Calculated properties

With r2SCAN meta-GGA, we obtain for CuGeF₆ (P-1, #2) (ε_biax = -0.5% in the (001) plane) a calculated band gap of 1.13 eV. When ZrO2 (phase not stated) is measured, the band gap is 5.8 eV. Calculations on anatase-type zirconium oxide with AM05 yield a calculated band gap of 3.88 eV. Calculations on PdAgZnIn (F-43m) with HSE12 yield a calculated band gap of 0.00 eV. With OFR2, we obtain for ordered In₀.₄Al₀.₆As (I-4m2, #119) a calculated band gap of 1.06 eV. With HSE06 hybrid DFT, we obtain for AgAl₃ (Cmcm, #63) a calculated band gap of 0.00 eV. With OFR2, we obtain for ordered Ge₀.₇₅Si₀.₂₅ (R3m, #160) a calculated band gap of 0.50 eV. With AM05, we obtain for CaIr₂As₂ (I4/mmm, #139) (at the lattice parameters of SrIr₂As₂) a calculated band gap of 0.00 eV. With HSE06 hybrid DFT, we obtain for Ce₃GaO (Pm-3m, #221) a calculated band gap of 0.00 eV. Calculations on ordered Mg₀.₅Cd₀.₅S₀.₅Se₀.₅ (P3m1, #156) (at 2 gigapascals) with DFT (PBEsol) yield a calculated band gap of 1.45 eV. With HSE06 hybrid DFT, we obtain for ordered In₀.₇₅Al₀.₂₅As (P-4m2, #115) a calculated band gap of 0.93 eV. With HISS, we obtain for Fr₂KScI₆ (Fm-3m, #225) (at the lattice parameters of Fr₂KYI₆) a calculated band gap of 4.02 eV. With HSE06@PBE, we obtain for rubidium hexafluoroplatinate(IV) (Fm-3m, #225) a calculated band gap of 4.89 eV. Calculations on LaPd₂Al (Pmmn, #59) with DFT-LDA yield a calculated band gap of 0.00 eV. Calculations on Cs2K2ZnP2 (R-3m) with HSEsol yield a calculated band gap of 1.51 eV. As measured, unstrained In2S3 (β, I41/amd) has a band gap of 2.0 eV. Calculations on indium sulphide (Imm2, #44) (+2% axial strain along [100] at fixed cross-section) with DFT (PBEsol) yield a calculated band gap of 0.71 eV. With HSE06 hybrid DFT, we obtain for LaTeO3F (P-1) a calculated band gap of 5.09 eV. Calculations on InAl₅P₄As₂ (P3m1, #156) with HSE06 hybrid DFT yield a calculated band gap of 1.20 eV. With DFT-LDA, we obtain for Ta2MoLi (P4/mmm) (on the lattice of Ta2MoZn) a calculated band gap of 0.00 eV. With HSE03, we obtain for CdZn3SeTe3 (Amm2) a calculated band gap of 1.56 eV. With PBE0, we obtain for GaAl4PAs4 (Imm2) (at 6 GPa) a calculated band gap of 2.64 eV. Calculations on LiCuGa2Se4 (I-42m) (+1% uniaxial strain along [100]) with DFT (PBEsol) yield a calculated band gap of 0.48 eV. Calculations on 1T-HfTe2 (P-3m1) (at 1.5 GPa) with HSE06+D3(BJ) yield a calculated band gap of 0.00 eV. With LDA (VWN), we obtain for Rb₂TlI₃ (Immm, #71) a calculated band gap of 3.24 eV. With r2SCAN+rVV10, we obtain for Sn4GeSe5 (I4) a calculated band gap of 0.51 eV. Calculations on NbAsP (C2/m, #12) with HSE06 hybrid DFT yield a calculated band gap of 0.00 eV. Calculations on Ga₂BN₂P (Imm2, #44) with HSE06 hybrid DFT yield a calculated band gap of 2.20 eV. With SG4, we obtain for ordered Sc₀.₆₂₅Al₀.₃₇₅N (P4mm, #99) (remark: doubtful: the gap is so narrow that the bands may be crossed or inverted) a calculated band gap of 0.12 eV. In experiments on unstrained Pt3In (Cu3Au type, Pm-3m), the band gap is 0 eV (a metal, no gap). With r2SCAN meta-GGA, we obtain for Cu3Au-type Pt₃In (uniaxially strained by +2.4% along [001]) a calculated band gap of 0.00 eV. Experiment gives unstrained ZnS (phase not stated) a band gap of 3.6 eV (bulk). With HSE06 hybrid DFT, we obtain for zinc(II) sulfide (P3m1, #156) ((10-10)-plane biaxial strain: +2%, cell clamped out of plane) a calculated band gap of 3.05 eV. With HSE06+D3(BJ), we obtain for ZrSn2S2Se4 (P3m1) a calculated band gap of 1.10 eV. Calculations on Au2HPS4 (P1) with DFT (PBEsol) yield a calculated band gap of 1.67 eV. With r2SCAN+D3(BJ)-ATM, we obtain for Mg₃InGaO₆ (R3m, #160) a calculated band gap of 2.87 eV.